(110)-oriented germanium in which every top surface atom carries one H atom, etch step (*Ge)(*GeH)Ge(OH)2 + H2O(g) + H2O(g) → (*GeH)Ge(OH)3 + *GeH + H2O(g) (H2O breaking the Ge-Ge back bond, with a second H2O as the proton's relay; once the site has reacted with 1 H2O), periodic slab with a lateral area of 1.36 nm² by transition-state theory on RPBE//r2SCAN+rVV10 (remark: r2SCAN+rVV10 missed its lab check on barriers) → log10 of the rate constant of crossing the barrier in s⁻¹ (from the adsorbed state, 25 °C) 2.0, log10 of the rate constant of crossing the barrier in s⁻¹ (from the adsorbed state, 250 °C) 6.6
m-HfO<sub>2</sub>, Ti-S pair (Ti<sub>Hf</sub>–S<sub>O</sub>), charge -1, spin 1/2, on the O site with 3 Hf at a mean 2.08 Å, about C1 symmetry, nucleus: O with 1 Ti at 2.02 Å and 3 Hf at 2.10 to 2.20 Å, 2.02 Å from the atom with the most spin by DD-PBE0 on HSE06 geometries → isotropic ¹⁷O hyperfine coupling a 2.20 MHz, axial ¹⁷O hyperfine coupling b (A∥ = a + 2b) -2.68 MHz, net spin on the atom (in its Voronoi cell) 0.024 electrons
clean adatom-reconstructed Si(111)-2×2, reaction SiF4(g) → SiF3* + F* (dissociative adsorption; SiF3 goes to the Si rest atom and F to the Si adatom) at an adatom and the nearest rest atom (bare Si and bare Si), periodic cell with a 1.54 nm² cross section by transition-state theory on HSE06-D3(BJ)//r2SCAN+rVV10 (remark: r2SCAN+rVV10 missed its lab check on barriers) → log10 of the rate of crossing the barrier in s⁻¹ (from the gas at 1 Torr, per free site, 400 °C) 1.7, log10 of the rate of crossing the barrier in s⁻¹ (from the gas at 1 Torr, per free site, 600 °C) 1.9, log10 of the rate of crossing the barrier in s⁻¹ (from the gas at 1 Torr, per free site, 800 °C) 2.0, log10 of the rate of crossing the barrier in s⁻¹ (from the gas at 1 Torr, per free site, 1000 °C) 2.1, log10 of the rate constant of crossing the barrier in s⁻¹ (from the adsorbed state, 400 °C) 9.5, log10 of the rate constant of crossing the barrier in s⁻¹ (from the adsorbed state, 600 °C) 9.9
amorphous In-Zn oxide (In:Zn = 2:1), O atom (bonded to 3 In; 3.43 Å from the defect) at an O vacancy holding one H (charge -1; as H on metal; the missing O was bonded to 2 In and 2 Zn; nearest metals Zn at 1.8 Å, In at 1.8 Å, Zn at 2.3 Å, In at 2.3 Å and Zn at 3.3 Å) by r2SCAN meta-GGA (remark: such values missed their lab check; a learned potential made the glass; the structure isn't a minimum in HSE06; it may ionize in a larger cell; metals trap two of the electrons, and in HSE06 such forms are almost never as stable as charge +1) → quadrupole coupling C_Q of ¹⁷O 3.98 MHz, field-gradient asymmetry η 0.48
an O vacancy near the interface of Al2O3 on 4H-SiC(0001), 2.9 Å into the amorphous Al2O3 from interface 1, the Si face, (0001), of 4H-SiC against Al2O3, total charge +1, reaction: H in the O vacancy → the vacancy + H on a nearby anion by r2SCAN + transition-state theory with a kT/h prefactor (remark: one path at one site in one model; not checked against measurements) → log10 of the zero-point-corrected forward rate per second (at 125 °C) -14.7, log10 of the zero-point-corrected forward rate per second (at 400 °C) -3.2, log10 of the zero-point-corrected reverse rate per second (at 125 °C) 1.8, log10 of the zero-point-corrected reverse rate per second (at 400 °C) 6.6
beta-Si<sub>3</sub>N<sub>4</sub>, Hf-C pair (Hf<sub>Si</sub>–C<sub>Si</sub>), lowest-energy structure taken separately for each charge by HSE06 hybrid DFT (remark: the supercell may bias an open shell's anisotropy; not checked against measurements) → slope of the formation energy with tensile biaxial strain in the (001) plane (charge +1, Fermi level at the valence band top) -261 meV/%, slope of the formation energy with tensile strain under uniaxial stress along [100] (charge +1, Fermi level at the valence band top, minimum over orientations) -213 meV/%, slope of the formation energy with tensile strain under uniaxial stress along [100] (charge +1, Fermi level at the valence band top, maximum over orientations) 88 meV/%
C<sub>2</sub>H<sub>6</sub> adsorbed on Al/Cu-terminated η2-CuAl (001) (b < c < a axis convention) by detailed balance with unit sticking on optB88-vdW//rev-vdW-DF2 (remark: the same calculation in rev-vdW-DF2 missed its lab check on binding energies) → log10 of the desorption rate constant in s⁻¹ (200 °C) 11.2, log10 of the desorption rate constant in s⁻¹ (300 °C) 11.5, log10 of the desorption rate constant in s⁻¹ (400 °C) 11.7
GaMe3 adsorbed on AlN(10-10), with one OH on each top Al and one H on each top N, molecular adsorption, coverage 1.08 nm⁻² by r2SCAN+rVV10 (remark: the surface is metastable, as it has a lower form) → shortest bond from adsorbate Ga to surface O 2.10 Å, largest change in Ga-C bond length on adsorption 0.043 Å
SiH<sub>4</sub>* + F* → SiH<sub>3</sub>* + HF* on Mo(321) predosed to 10.8 F per nm², simulation cell of 1.11 nm² in the surface plane by rev-vdW-DF2 (remark: this method missed its lab check on clean surfaces' barriers; the layer rearranges into a higher form than its reference, and a lower one may exist) → reverse activation barrier from the separately adsorbed products 1.04 eV
pyridine/Ni(100), clean surface, molecular adsorption, coverage 1.04 nm⁻² by r2SCAN+rVV10 (remark: this method missed its lab check) → adsorption energy (negative if bound) -2.68 eV
oxygen vacancy near the a-La<sub>2</sub>O<sub>3</sub>/a-SiO<sub>2</sub> interface, 5.9 Å into the amorphous SiO2 from interface 1, total charge +1, reaction: Si-H-Si → Si-Si + H on a nearby anion by HSE06 + transition-state theory with a kT/h prefactor (remark: one path at one site in one model; not checked against measurements) → log10 of the zero-point-corrected forward rate per second (at 125 °C) -15.8, log10 of the zero-point-corrected forward rate per second (at 400 °C) -3.8
amorphous indium gallium zinc oxide (In:Ga:Zn = 3:1:2 in atomic ratio) with interstitial fluorine, averaged across sites by DD-PBE0 + transition-state theory with r2SCAN prefactors (remark: a learned potential made the glass; not checked against measurements; a lower hop is often missed; one hop doesn't show how mobile it is) → log10 of the lowest-barrier hop's rate per second (charge -1, F moves to another place, at 100 °C) -1.0, log10 of the lowest-barrier hop's rate per second (charge -1, F moves to another place, at 250 °C) 3.0, log10 of the lowest-barrier hop's rate per second (charge -1, F moves to another place, at 400 °C) 5.2